First-principles data

Calculations on CdTl2Cl4 (Pbam) with r²SCAN+rVV10 yield a distance between the nearest cadmium and chlorine atoms of 2.58 angstrom and a distance between the nearest thallium and chlorine atoms of 3.12 angstrom.
Calculations on C14H14IN3O3S (P-1) with r²SCAN+rVV10 yield a distance between the nearest carbon and hydrogen atoms of 1.08 angstrom, a distance between the nearest carbon and oxygen atoms of 1.22 angstrom, a distance between the nearest carbon and nitrogen atoms of 1.34 angstrom, a first-neighbor distance r(C–C) of 1.37 angstrom, a distance between the nearest oxygen and sulfur atoms of 1.44 angstrom and a distance between the nearest nitrogen and iodine atoms of 2.23 angstrom.
With r²SCAN+rVV10, we obtain for C14H14N4O7 (P21) a distance between the nearest hydrogen and nitrogen atoms of 1.01 angstrom, a distance between the nearest carbon and hydrogen atoms of 1.08 angstrom, a distance between the nearest carbon and oxygen atoms of 1.21 angstrom, a distance between the nearest oxygen and nitrogen atoms of 1.21 angstrom, a distance between the nearest carbon and nitrogen atoms of 1.35 angstrom and a first-neighbor distance r(C–C) of 1.37 angstrom.
With DFT (r2SCAN), we obtain for GaKH3BP2O10 (C2/c) a distance between the nearest hydrogen and oxygen atoms of 0.97 angstrom, a distance between the nearest boron and oxygen atoms of 1.46 angstrom, a distance between the nearest phosphorus and oxygen atoms of 1.52 angstrom, a distance between the nearest gallium and oxygen atoms of 1.94 angstrom and a distance between the nearest potassium and oxygen atoms of 2.65 angstrom.
With r²SCAN+rVV10, we obtain for RbKSe3 (Cmc21) a first-neighbor distance r(Se–Se) of 2.39 angstrom, a distance between the nearest potassium and selenium atoms of 3.26 angstrom and a distance between the nearest rubidium and selenium atoms of 3.44 angstrom.
With DFT (r2SCAN), we obtain for AlCo2Mg3La2 (Cm) a distance between the nearest lanthanum and cobalt atoms of 2.24 angstrom, a distance between the nearest cobalt and aluminum atoms of 2.61 angstrom and a distance between the nearest magnesium and cobalt atoms of 2.61 angstrom.
Calculations on V12Zn3Ge (Pmmm) with DFT (r2SCAN) yield a first-neighbor distance r(V–V) of 2.37 angstrom, a distance between the nearest vanadium and zinc atoms of 2.67 angstrom and a distance between the nearest vanadium and germanium atoms of 2.68 angstrom.
Calculations on Sr2ZnAl7 (P-4m2) with DFT (r2SCAN) yield a first-neighbor distance r(Al–Al) of 2.63 angstrom, a distance between the nearest zinc and aluminum atoms of 2.65 angstrom and a distance between the nearest strontium and aluminum atoms of 3.38 angstrom.
With r²SCAN+rVV10, we obtain for AgK4Cl6 (P4/mnc) a distance between the nearest silver and chlorine atoms of 2.41 angstrom and a distance between the nearest potassium and chlorine atoms of 3.11 angstrom.
With DFT (r2SCAN), we obtain for Ga5Pd6Mn (Cmmm) a distance between the nearest palladium and gallium atoms of 2.61 angstrom and a distance between the nearest manganese and palladium atoms of 2.71 angstrom.
Calculations on Ca2NiIr4P3 (P-4m2) with DFT (r2SCAN) yield a distance between the nearest iridium and phosphorus atoms of 2.25 angstrom, a distance between the nearest nickel and iridium atoms of 2.38 angstrom and a distance between the nearest calcium and iridium atoms of 3.07 angstrom.
With DFT (r2SCAN), we obtain for Ag3Ca4F12 (Im-3) a distance between the nearest calcium and fluorine atoms of 2.25 angstrom and a distance between the nearest silver and fluorine atoms of 2.26 angstrom.
Calculations on Co3MnH4 (Pm-3m) with DFT (r2SCAN) yield a distance between the nearest cobalt and hydrogen atoms of 1.87 angstrom and a distance between the nearest manganese and hydrogen atoms of 1.87 angstrom.
With DFT (r2SCAN), we obtain for Cu5Mg3 (Cmmm) a distance between the nearest magnesium and copper atoms of 2.57 angstrom and a first-neighbor distance r(Cu–Cu) of 2.65 angstrom.
With DFT (r2SCAN), we obtain for ZnAu2Ba3 (P4/mmm) a distance between the nearest barium and gold atoms of 3.45 angstrom and a distance between the nearest barium and zinc atoms of 3.52 angstrom.
Calculations on Mo5Nb6Ge (Immm) with DFT (r2SCAN) yield a distance between the nearest niobium and molybdenum atoms of 2.75 angstrom and a distance between the nearest niobium and germanium atoms of 2.82 angstrom.
With DFT (r2SCAN), we obtain for PtBaSi2 (Cmcm) a distance between the nearest platinum and silicon atoms of 2.44 angstrom and a distance between the nearest barium and silicon atoms of 3.30 angstrom.
With DFT (r2SCAN), we obtain for ZrLaOSe2 (C2/m) a distance between the nearest zirconium and oxygen atoms of 2.09 angstrom, a distance between the nearest lanthanum and oxygen atoms of 2.46 angstrom and a distance between the nearest zirconium and selenium atoms of 2.68 angstrom.
Calculations on La8RuIrPd2 (P2/m) with DFT (r2SCAN) yield a distance between the nearest lanthanum and ruthenium atoms of 2.84 angstrom, a distance between the nearest lanthanum and iridium atoms of 2.87 angstrom and a distance between the nearest lanthanum and palladium atoms of 2.90 angstrom.
With r²SCAN+rVV10, we obtain for C3HI2NS (P21/c) a distance between the nearest carbon and hydrogen atoms of 1.08 angstrom, a distance between the nearest carbon and nitrogen atoms of 1.30 angstrom, a first-neighbor distance r(C–C) of 1.37 angstrom, a distance between the nearest carbon and sulfur atoms of 1.72 angstrom and a distance between the nearest carbon and iodine atoms of 2.07 angstrom.
With r²SCAN+rVV10, we obtain for Cs2Pd2NpTe4 (C2/m) a distance between the nearest palladium and tellurium atoms of 2.65 angstrom, a distance between the nearest neptunium and tellurium atoms of 3.07 angstrom and a distance between the nearest cesium and tellurium atoms of 3.74 angstrom.
With DFT (r2SCAN), we obtain for La3Mg4Ge4 (Immm) a distance between the nearest magnesium and germanium atoms of 2.70 angstrom, a first-neighbor distance r(La–La) of 3.09 angstrom and a distance between the nearest lanthanum and germanium atoms of 3.13 angstrom.
With r²SCAN+rVV10, we obtain for Rb3CeTh2Se6 (C2/m) a distance between the nearest thorium and selenium atoms of 2.96 angstrom, a distance between the nearest cerium and selenium atoms of 3.03 angstrom and a distance between the nearest rubidium and selenium atoms of 3.37 angstrom.
With DFT (r2SCAN), we obtain for Sr5Al5Sn (P-6m2) a first-neighbor distance r(Al–Al) of 2.71 angstrom, a distance between the nearest strontium and aluminum atoms of 3.34 angstrom and a distance between the nearest strontium and tin atoms of 3.36 angstrom.